When a Cs2AgCl(001) slab (space group Cmcm, No. 63) (film thickness 14.6 Å) is calculated with PBEsol, the electron work function is 1.89 eV. We ran PBEsol on a Nb2W3Mo6(100) slab (space group C2/m, No. 12) (film thickness 14.2 Å) and found that its electron work function is 4.05 eV.